pyrite-type rhodium diselenide [Pa-3, #205], r2SCAN structure / DFT-HSE06 / ρλ at constant λ 12.0 ×10⁻¹⁶ Ω m²
bare (100) face of TiN, reaction Hf(NMe2)4 → C8H23HfN4* + H* (by C-H scission, on the surface's metal atoms; Hf(NMe2)4 = tetrakis(dimethylamido)hafnium) at a full inhibitor layer of butanethiol (bound by BuSH → C4H9S* + ½ H2; 5.6 per nm²), less one molecule per cell,, 1.78 nm² cell / r2SCAN+rVV10 (remark: not checked against measurements; from a constrained structure, not a true saddle; its electronic state is in doubt; the reference layer relaxed to a lower form) / surface reaction barrier starting from the adsorbed state 3.40 eV
the reaction acac* → CH3C(O)CHC(CH2)O* + H* on Ru(10-11), acac: acetylacetonate / optB88-vdW//rev-vdW-DF2 (remark: not checked against measurements) / reaction energy at infinite separation of the adsorbed species -0.55 eV
one Li atom on free-standing monolayer h-BN with a four-atom hole (one N and its three neighbours) / r2SCAN+rVV10 (remark: this method missed its lab check) / E_ads at the most favorable site, referenced to the isolated atom, positive for binding 4.97 eV / E_f at the lowest-energy site (μ_Li = bulk Li) -3.35 eV / energy of the most strongly bound site measured from the adatom state on the pristine sheet -4.83 eV
otherwise H-terminated Si(110), band of the Si-Si stretch of SiH3 bonded to Si (mixed with the motion of the slab's own bonds; one mode per cell) at the reacting site before the step SiH3* → SiH* + H2(g) (at two bonded surface atoms (Si-SiH3 and Si-H)), 1.3 nm² cell / r2SCAN+rVV10 / average length of the stretching bonds 2.359 Å / bond-parallel Cartesian force constant k∥ between the two bonded atoms 8.3 eV/Å²
atomic iodine adsorbed as a layer on Al-terminated Ni2Al3(10-11), 1.21 nm² cell / rev-vdW-DF2 (remark: not checked against measurements) / average formation energy per adsorbate at a coverage of 0.8 nm⁻², relative to gas-phase I2 -2.24 eV / average formation energy per adsorbate at a coverage of 1.7 nm⁻², relative to gas-phase I2 -2.25 eV / average formation energy per adsorbate at a coverage of 2.5 nm⁻², relative to gas-phase I2 -2.19 eV / average formation energy per adsorbate at a coverage of 3.3 nm⁻², relative to gas-phase I2 -2.15 eV / average formation energy per adsorbate at a coverage of 4.1 nm⁻², relative to gas-phase I2 -2.09 eV / average formation energy per adsorbate at a coverage of 5.0 nm⁻², relative to gas-phase I2 -1.99 eV
amorphous Ga2O3 (a-Ga2O3), Ga atom (with a share of the trapped electrons; neighbours O at 1.88, 1.96 and 2.02 Å; nearest metal Ga at 2.51 Å; 1.89 Å from the defect) at an O vacancy (charge 0; the missing O was bonded to 3 Ga; nearest metals Ga at 1.2 Å, Ga at 1.9 Å, Ga at 2.5 Å, Ga at 3.3 Å and Ga at 3.4 Å) / r2SCAN ΔSCF (remark: not checked against measurements; a learned potential made the glass; includes a lasting rearrangement of the glass) / Ga 2p chemical shift in binding energy, referenced to the average of all Ga sites in the defect-free film 0.14 eV
gas-phase dissociation Ti(NEtMe) → Ti + NEtMe / B2GP-PLYP-D3(BJ)//ωB97X-D3(BJ) (remark: not checked against measurements; a ground state's spin is unsure) / energy required to break the bond at T = 0 K 2.72 eV
single Ga dopant replacing a host atom 4.4 Å under the Mo(110) surface / r2SCAN+rVV10 on rescaled rev-vdW-DF2 geometries (remark: the same calculation in rev-vdW-DF2 missed its lab check on pure metals) / reaction energy of Ga-for-Mo substitution by GaH3 gas, with 3/2 H2(g) and solid Mo as by-products -1.72 eV
a-InZnO (In:Zn = 1:2), O atom (neighbours Zn at 1.86 Å (which has 3 O), Zn at 1.90 Å (4 O), Zn at 1.94 Å (4 O); 3.28 Å from the defect) at an O vacancy (charge 0; the missing O was bonded to 1 In and 3 Zn; nearest metals In at 1.3 Å, Zn at 1.7 Å, Zn at 2.4 Å, Zn at 2.6 Å and Zn at 3.5 Å) / r2SCAN ΔSCF (remark: not checked against measurements; a learned potential made the glass) / O 1s chemical shift in binding energy, referenced to the average of all O sites in the defect-free film -0.35 eV
surface reaction Pt(CH2CHCH2)_ads → Pt(CH2CHCH)_ads + H_ads on single-crystal Pt(111) / harmonic transition-state theory on RPBE//rev-vdW-DF2 (remark: the barrier may be too low, as DFT didn't follow the whole path) / base-10 logarithm of the forward reaction rate constant in s⁻¹ at 200 °C 3.7 / base-10 logarithm of the forward reaction rate constant in s⁻¹ at 300 °C 5.3 / base-10 logarithm of the forward reaction rate constant in s⁻¹ at 400 °C 6.4 / log10 of the reverse reaction rate per site in s⁻¹ at unit coverages and 300 °C 9.2
Sn on Mo's site beside a vacancy of S in free-standing monolayer 2H-MoS2 / rev-vdW-DF2 (remark: not checked against measurements) / binding energy Eb for neutral pair from neutral constituents (energy released on pairing) 1.29 eV